Simulation summary

According to MACE-MPA-0 (machine-learned potential), Ge2PdSi2Ti3 in Pm has a lowest zone-centre optic mode frequency (negative when imaginary) of 69.57 cm-1.
According to MACE-MPA-0 (machine-learned potential), TiNbC2 in P4/mmm (at 1.5 GPa) has a lowest zone-centre optic mode frequency (negative when imaginary) of 214.1 cm-1.